{"compound": "CsGaS2-mC16", "system": "(010) surface", "method": "r²SCAN", "E_vac − E_VBM [eV]": 4.91}
{"compound": "ordered Mg0.2Cd0.8O", "space_group": "No. 87", "system": "(001) surface", "method": "r²SCAN", "E_vac − E_VBM [eV]": 4.94}
{"compound": "Ag1 Ho1 Te2", "space_group": "No. 113", "system": "(001) surface", "method": "r²SCAN+rVV10", "remark": "4f levels left out", "E_vac − E_VBM [eV]": 5.37}
{"compound": "Au3 F8", "space_group": "No. 14", "system": "(100) surface", "method": "r²SCAN+D4", "E_vac − E_VBM [eV]": 8.21}
{"compound": "O5 Ta1 V1", "space_group": "No. 85", "system": "(001) surface", "method": "r²SCAN", "E_vac − E_VBM [eV]": 9.07}
{"compound": "clinohedrite (CaZnSiO4·H2O)", "system": "(010) surface", "method": "r²SCAN", "E_vac − E_VBM [eV]": 5.72}
{"compound": "Cd1 Mg2 Se3", "space_group": "No. 9", "system": "(010) surface", "method": "r²SCAN", "E_vac − E_VBM [eV]": 6.44}
{"compound": "Ruddlesden–Popper Sr3Zr2O7", "space_group": "No. 36", "system": "(100) surface", "method": "r²SCAN", "E_vac − E_VBM [eV]": 4.35}
{"compound": "NiTa2O6", "space_group": "P42/mnm", "system": "(110) surface", "method": "r²SCAN+U", "E_vac − E_VBM [eV]": 7.43}
{"compound": "Cu3 Er1 Se3", "space_group": "No. 162", "system": "(11-21) surface", "method": "r²SCAN", "remark": "4f levels left out", "E_vac − E_VBM [eV]": 4.59}
{"compound": "ordered Hg0.75Zn0.25Te", "space_group": "No. 121", "system": "(001) surface", "method": "r²SCAN+rVV10", "E_vac − E_VBM [eV]": 5.29}
{"compound": "PtBrCl", "space_group": "R-3m", "system": "(10-11) surface", "method": "r²SCAN+rVV10", "E_vac − E_VBM [eV]": 6.18}
{"compound": "MgCN2", "space_group": "I-42d", "system": "(110) surface", "method": "r²SCAN+rVV10", "E_vac − E_VBM [eV]": 5.92}
{"compound": "ordered GeSe0.75S0.25", "space_group": "No. 2", "system": "(001) surface", "method": "r²SCAN+D4", "E_vac − E_VBM [eV]": 5.06}
{"compound": "scandium selenite", "space_group": "No. 176", "system": "(10-11) surface", "method": "r²SCAN", "E_vac − E_VBM [eV]": 7.07}
{"compound": "3R-silver gallium oxide", "system": "(01-12) surface", "method": "r²SCAN+U", "E_vac − E_VBM [eV]": 5.49}
{"compound": "NaVO2F2", "space_group": "P21", "system": "(001) surface", "method": "r²SCAN+rVV10", "E_vac − E_VBM [eV]": 7.57}
{"compound": "ZrSe3", "space_group": "P21/m", "system": "(001) surface", "method": "r²SCAN+rVV10", "E_vac − E_VBM [eV]": 5.63}
{"compound": "Cu2 S2 Se2 Si1 Zn1", "space_group": "No. 7", "system": "(010) surface", "method": "r²SCAN", "E_vac − E_VBM [eV]": 5.28}
{"compound": "kyawthuite (bismuth antimonate)", "system": "(100) surface", "method": "r²SCAN+rVV10", "E_vac − E_VBM [eV]": 5.61}
{"compound": "silicon monosulfide", "space_group": "No. 36", "system": "(010) surface", "method": "r²SCAN+rVV10", "E_vac − E_VBM [eV]": 5.19}
{"compound": "NaTl3Se4", "space_group": "P4/mcc", "system": "(110) surface", "method": "r²SCAN+rVV10", "E_vac − E_VBM [eV]": 4.78}
{"compound": "Be1 Hg3 Se4", "space_group": "No. 121", "system": "(001) surface", "method": "r²SCAN+rVV10", "E_vac − E_VBM [eV]": 5.53}
{"compound": "La2 O4 Zn1", "space_group": "No. 138", "system": "(113) surface", "method": "r²SCAN", "E_vac − E_VBM [eV]": 4.33}
{"compound": "trivanadium pentoxide", "space_group": "No. 13", "system": "(001) surface", "method": "r²SCAN+U+rVV10", "E_vac − E_VBM [eV]": 5.18}
{"compound": "Al1 Mo1 O3", "space_group": "No. 11", "system": "(001) surface", "method": "r²SCAN+U+rVV10", "E_vac − E_VBM [eV]": 5.65}
{"compound": "Cu1 Li2 Sb1", "space_group": "No. 216", "system": "(110) surface", "method": "r²SCAN+rVV10", "E_vac − E_VBM [eV]": 3.37}
{"compound": "hexagonal boron nitride", "system": "(0001) surface", "method": "r²SCAN+rVV10", "E_vac − E_VBM [eV]": 6.09}
{"compound": "Mo1 O6 Y2", "space_group": "No. 15", "system": "(42-1) surface", "method": "r²SCAN", "E_vac − E_VBM [eV]": 6.52}
{"compound": "silica", "space_group": "No. 122", "system": "(100) surface", "method": "r²SCAN+rVV10", "E_vac − E_VBM [eV]": 8.64, "lab value": "SiO2 (amorphous): ionisation energy 9.4 eV"}
{"compound": "Cu2 Mg1 O4", "space_group": "No. 141", "system": "(001) surface", "method": "r²SCAN+U", "E_vac − E_VBM [eV]": 6.07}
{"compound": "ordered Ge0.5Si0.5S2", "space_group": "No. 23", "system": "(110) surface", "method": "r²SCAN", "E_vac − E_VBM [eV]": 6.63}